Simulation summary

## trigonal AlSn3Sb3 (#156)
r2SCAN+rVV10 results
crystal density: 5.98 g/cm³
decomposition energy (negative if stable): 67 meV/atom
atomization energy per atom: 3.23 eV per atom
N(E_F): 0.22 per eV per atom

## orthorhombic InNbO3 (#29)
r²SCAN results
crystal density: 5.65 g/cm³
decomposition energy (negative if stable): 22 meV/atom
atomization energy per atom: 5.80 eV per atom

## orthorhombic W2RhZn (#67)
r²SCAN results
crystal density: 15.07 g/cm³
decomposition energy (negative if stable): 56 meV/atom
atomization energy per atom: 5.90 eV per atom
N(E_F): 0.31 per eV per atom

## CaPtGa2O5 (P1)
r²SCAN results
crystal density: 6.71 g/cm³
decomposition energy (negative if stable): 133 meV/atom
atomization energy per atom: 4.98 eV per atom